DFT-r2SCAN run on 3C-SiC–a-Hf0.9P0.1O2.05 interface (remark: a learned potential made the glass; this method failed its lab check) finished: mass density of the insulator = 7.890 g/cc, optical dielectric constant of the insulator = 3.759
DFT-r2SCAN run on amorphous Dy0.8Si0.2O1.6 on InP (remark: a learned potential made the glass; this method failed its lab check) finished: mass density of the insulator = 7.271 g/cc, optical dielectric constant of the insulator = 3.515